Simulation summary

| Compound | Space group | System | Method | Remark | Result |
|---|---|---|---|---|---|
| ion-pair production in the gas phase (e + WHCl3 → WHCl2⁺ + Cl⁻ + e) | - | - | B2GP-PLYP-D3(BJ)//ωB97X-D3(BJ) | not checked against measurements | thermochemical threshold energy at 0 K 8.88 eV |
| substitutional F at the O site in a-InGaZnO with In:Ga:Zn = 1:4:1 | - | O site originally coordinated by three Ga atoms at 1.80, 1.81 and 2.03 Å | DFT (r2SCAN) | a learned potential made the glass; not checked against measurements; one site in one model | reaction energy of filling the O vacancy (negative if favourable) (from ½F2, charge 0 when empty and +1 when filled, Fermi level at the conduction band minimum) -4.00 eV; reaction energy of filling the O vacancy (negative if favourable) (from ½F2, charge +2 when empty and +1 when filled, Fermi level at the conduction band minimum) -5.51 eV |
| a-Ta2O5 (4.7 OH/nm²) | - | reaction O-H* + Hf(NMe2)4 → O-Hf(NMe2)3* + HNMe2 (Hf(NMe2)4 = tetrakis(dimethylamido)hafnium) at a full inhibitor layer of acetylacetone (enol) (bound by Hacac + OH* → C5H7O2* + H2O; 3.1 per nm²), less one molecule per cell,, lateral cell area: 1.27 nm² | optB88-vdW//r2SCAN+rVV10 | not checked against measurements; one patch of a glass that a learned potential made; other bonds change too; the slab has a lower form | transition-state energy (relative to the separated reactants) -2.31 eV; reaction energy (from the separated reactants to the adsorbed products) -2.82 eV; reaction energy (from the separated reactants to the separated products) -1.98 eV |
| reaction in water in which peracetic acid oxidizes the Si–Si bond of SiH2(OH)–Si(SiH3)3 (a molecular model of silicon) | - | stepwise oxidative pathway, 1 M etchant, 3 added explicit waters | r2SCAN-D4/SMD//B3LYP-D4 | this method missed its lab check | Gibbs energy of the reactant complex relative to the separated reactants (25 °C) 18.8 kJ/mol; Gibbs energy of the intermediate relative to the separated reactants (adduct, 25 °C) 48.4 kJ/mol; Gibbs energy of the second transition state relative to the separated reactants (Si-O forms, Si-Si breaks and O-O breaks, 25 °C) 39.1 kJ/mol; Gibbs energy of the product complex relative to the separated reactants (25 °C) -472.3 kJ/mol |
| H2O2 adsorbed on α-cristobalite SiO2(101) with 4.9 single silanols per nm² | - | coverage 0.61 per nm², intact | r2SCAN+rVV10 | - | deformation energy of the surface 0.22 eV; deformation energy of the adsorbate 0.02 eV; interaction energy of the deformed adsorbate and surface -0.99 eV; nonlocal dispersion term of the adsorption energy -0.10 eV; zero-point energy change on adsorption 0.08 eV; highest harmonic wavenumber of the adsorbate 3751 cm-1 |
| amorphous phase of Si3N4 | - | reaction Si-N + H2 → Si-H + H-N of one molecule with one Si-N bond, a single typical 1.75 Å bond between the attacked Si (bound to 4 N) and the leaving N (bound to 3 Si, angles to the bond 113° and 123°) | PBE0-D3(BJ) on r2SCAN+rVV10 geometries | a learned potential made the glass; the attacked bond doesn't fully break | calculated gap of the cell at Γ (at the transition state) 5.17 eV; calculated gap of the cell at Γ (in the product) 5.14 eV |
| amorphous InGaZnO4 with a surface OH density of 6.9 nm⁻² | - | band of the O-H stretch of OH bonded to two Zn (the higher in wavenumber of 2 such; one mode per cell), lateral cell size 1.2 nm² | DFT (PBEsol) | such values missed their lab check in r2SCAN+rVV10; one small patch, and a learned potential made the glass | harmonic wavenumber 3713 cm-1 |
| amorphous Al2O3 with 7.2 OH per nm² | - | reaction O-H* + SiH3Cl → O-SiH2Cl* + H2, 1.11 nm² cell | ωB97M-V//r2SCAN+rVV10 | not checked against measurements; one patch of a glass that a learned potential made; other bonds change too; the slab has a lower form | reaction energy (from the separated reactants to the adsorbed products) -1.30 eV; reaction energy (from the separated reactants to the separated products) -1.18 eV; desorption energy of the gaseous product 0.12 eV |
| monoclinic HfO2 | - | interstitial hydrogen atom, charge -1, C1 symmetry, local vibrational mode: the highest of 3 | RPBE at r2SCAN's lattice | - | harmonic wavenumber 1528 cm-1 |
| diamond cubic Si | Fd-3m | interstitial Cl, charge +1, no free-carrier scattering, 1e20 defects/cm³ | PBEsol (partly with r2SCAN force constants) + T-matrix and Boltzmann transport | the same calculation in r2SCAN missed its lab check on dopants that give free carriers; from a small supercell, whose images affect the defect strongly; rough, as an atom is too loosely held to be harmonic | lattice thermal conductivity at 200 K 118 W/(m K); lattice thermal conductivity at 400 K 58.9 W/(m K); lattice thermal conductivity at 600 K 40.0 W/(m K) |
| wurtzite-type AlN containing Hf at 6.25% of cation sites and charge-balancing cation vacancies at 2.08% of cation sites | - | (0001) layer biaxially strained by -1%, one Al44Hf3N48 quasirandom cell, no configurational averaging | r2SCAN+rVV10 | this method missed its lab check | optical permittivity perpendicular to c 4.38; optical permittivity along c 4.59 |
| Pt | Fm-3m | H trapped at a vacancy, H next to 3 Pt, including the vacancy's formation, H taken from H2 gas | RPBE on rescaled r2SCAN geometries | not checked against measurements; run without spin, though r2SCAN would give the crystal moments | solution energy (without zero-point energy) 0.67 eV; solution energy (with zero-point energy from r2SCAN) 0.71 eV |
| IrTaTe4 | Pmn2_1 | r2SCAN-relaxed structure, a < b < c | hybrid DFT (HSE06) | without dispersion, so weakly bound layers or chains may lie too far apart; its Fermi surface is small, so slight doping could change this greatly; this method found a gap on its coarse mesh, which may be false | ballistic conductance per area (across the (001) plane) 0.00653 ×10¹⁵ S/m²; ballistic conductance per area (across the (100) plane) 0.0622 ×10¹⁵ S/m²; ballistic conductance per area (across the (010) plane) 0.00450 ×10¹⁵ S/m²; ballistic conductance per area (across the (110) plane) 0.0595 ×10¹⁵ S/m²; ballistic conductance per area (across the (101) plane) 0.0600 ×10¹⁵ S/m²; ballistic conductance per area (across the (011) plane) 0.00578 ×10¹⁵ S/m² |
| gaseous SnFCl2 | - | name: dichlorofluorotin | ωB97X-D3(BJ) | - | Sn-F distance 1.916 Å; Sn-Cl distance (center to ligand) 2.311 Å; Cl-Sn-Cl angle 109 degrees; smallest Cl-Sn-F angle 105 degrees; largest Cl-Sn-F angle 106 degrees |
| Ge4Se3S | P-1 | boron atom occupying a germanium lattice site, ordered compound, not a random alloy, Wyckoff site 2i, 3 × Se at d_avg = 2.55 Å | r2SCAN+rVV10 | - | distance from the B atom to its nearest neighbour, Se (charge +1) 1.95 Å; displacement of the B atom from the lattice site (charge +1) 1.19 Å; distance from the B atom to its nearest neighbour, Se (charge -1) 2.07 Å; displacement of the B atom from the lattice site (charge -1) 0.59 Å |
| gas-phase reaction [GaMe3]2 → 2 GaMe3 | - | - | PBE0-D3(BJ) | - | dissociation enthalpy at 298 K 27.3 kJ/mol; reaction entropy at 298 K and 1 bar 191 J/(mol K) |